First-principles data

Formula & Symmetry & Case & Functional & Remark & Result \\
\hline
free-standing (011) slab of monoclinic (P21/c) HfO2 with 8 cation layers & - & double-sided H2O adsorption, 5 per side per 37 Å² cell & r²SCAN+rVV10 & not checked against measurements; some molecules are loosely bound and turn easily; sensitive to the arrangement of H; the k-mesh can miss a band edge & electron affinity (mean of both faces) 1.15 eV \\
Ga3AlP4 & P-43m & Pt on Ga's site, an ordered alloy & DD-RSH-CAM & a charge may not be stable & lowest stable charge -3 e \\
niobium nitride & Fm-3m & under uniaxial tension along [221], all other stress components relaxed & DFT (r2SCAN) & in r2SCAN the structure is unstable, or nearly so, even before it's strained & true tensile stress (at 8.8% tensile strain) 13.1 GPa; true tensile stress (at 10% tensile strain) 10.3 GPa \\
elementary step Pt(CH3)2(CO)2* + * → Pt(CH2)(CH3)(CO)2* + H* on Pt(111) & - & - & harmonic transition-state theory on RPBE//rev-vdW-DF2 & a bond is so stretched that an adsorbate may be little more than its pieces; a ligand is bound by another atom than usual & log10 of the backward rate constant in s⁻¹ (300 °C, per site at unit coverages) 2.5 \\
bare Ir(111) substrate & - & ordered monolayer of C6H6O (R-OH → RO* + ½ H2, R = phenyl), surface density 4.49 molecules per nm², 2 in each cell & rev-vdW-DF2 & this kind of calculation missed its lab check; such changes were mostly too negative & change in work function on coating -1.39 eV \\
a 4-layer stack of GaSe in AbbA BccB CaaC AccA stacking & - & sites lettered from the bottom, anions in capitals & rev-vdW-DF2 & not checked against measurements & valence band maximum relative to the vacuum above -5.448 eV; conduction band minimum relative to the vacuum above -4.421 eV \\
amorphous In-Ga-Zn oxide (In:Ga:Zn = 3:1:1) & - & In atom (bonded to 5 O at 2.11 to 2.18 Å), defect-free, quenched sample 8 & r²SCAN with semicore states & such values missed their lab check, which had only other elements; a learned potential made the glass & quadrupole coupling C_Q of ¹¹⁵In 252 MHz \\
a shorted capacitor of wurtzite Al0.67Sc0.33N (0001) between Pt(111) electrodes & - & 8 cation planes thick, ordered alloy with zigzag chains of the rarer cation, fcc Pt strained to fit the film, abrupt single-domain model, with Al in place of the metal of the electrode's first plane at its top interface, polarized away from the top interface, planes counted from the interface that the polarization points away from & r²SCAN+rVV10 & not checked against measurements; an electrode reconstructed & out-of-plane polar cation-anion offset in cation plane 1 0.47 Å; out-of-plane polar cation-anion offset in cation plane 2 0.50 Å; out-of-plane polar cation-anion offset in cation plane 3 0.51 Å; out-of-plane polar cation-anion offset in cation plane 4 0.51 Å; out-of-plane polar cation-anion offset in cation plane 5 0.50 Å; out-of-plane polar cation-anion offset in cation plane 6 0.50 Å \\